Calculated properties

* BaAs (space group #225): r2SCAN+rVV10 formation energy -0.93 eV/atom
* KCrThS4 (space group #107): r2SCAN+rVV10 formation energy -1.59 eV/atom
* KNaAg2Cl4 (space group P4/mmm): r2SCAN meta-GGA formation energy -1.35 eV/atom
* UHf3C4 (space group #139): r2SCAN meta-GGA formation energy -0.85 eV/atom
* RhTe3 (space group Pnnm): r2SCAN+D4 formation energy -0.37 eV/atom
* Ge2P2S (space group #36): r2SCAN meta-GGA formation energy -0.09 eV/atom
* CuSi5P2 (space group #115): r2SCAN meta-GGA formation energy -0.07 eV/atom
* ScPd5Al2 (space group #139): r2SCAN meta-GGA formation energy -0.94 eV/atom
* MoReO6 (space group #99): DFT (PBEsol) formation energy -1.84 eV/atom
* LiBaP (space group #129): r2SCAN+rVV10 formation energy -1.12 eV/atom
* Lu2PBr (space group R-3m): r2SCAN meta-GGA formation energy -1.46 eV/atom
* As3Se4I (space group #160): PBE+D3 formation energy -0.14 eV/atom
* Cs2AgIrF6 (space group Fm-3m): r2SCAN+rVV10 formation energy -2.20 eV/atom
* Hf3Se2S7 (space group #2): HSE06+D3 formation energy -1.37 eV/atom
* Rb2ScInO4 (space group #164): r2SCAN meta-GGA formation energy -2.33 eV/atom
* YPt5 (space group #191): r2SCAN meta-GGA formation energy -0.73 eV/atom
* Hg16Pb7Se5 (space group #123): r2SCAN meta-GGA formation energy -0.21 eV/atom
* HgHCO3 (space group #2): HSE06+D3 formation energy -1.05 eV/atom
* KTlCl4 (space group #88): r2SCAN+rVV10 formation energy -1.42 eV/atom
* Rb3LuGe3O9 (space group #20): r2SCAN meta-GGA formation energy -2.20 eV/atom
* C2H2I2 (space group P21/c): r2SCAN+rVV10 formation energy 0.24 eV/atom
* TiMoBC (space group #63): r2SCAN+rVV10 formation energy -0.79 eV/atom
* ZrAs (space group Fm-3m): DFT (PBE) formation energy -1.10 eV/atom
* Ca2MgCu2 (space group #71): BEEF-vdW formation energy -0.18 eV/atom
* CaRhAsF (space group #129): r2SCAN meta-GGA formation energy -2.14 eV/atom
* KGa2H2Te (space group #8): r2SCAN meta-GGA formation energy -0.36 eV/atom
* Mg3BeAl3Si2 (space group #189): r2SCAN meta-GGA formation energy -0.03 eV/atom
* Ca3GeS4 (space group R3m): HSE06 hybrid DFT formation energy -1.80 eV/atom
* CsHgSbSe3 (space group #63): r2SCAN+rVV10 formation energy -0.62 eV/atom
* Ti2NbIn (space group #225): r2SCAN+rVV10 formation energy -0.17 eV/atom
* KCaBO3 (space group #12): r2SCAN meta-GGA formation energy -2.77 eV/atom
* WSeBr4 (space group P-1): r2SCAN+rVV10 formation energy -0.52 eV/atom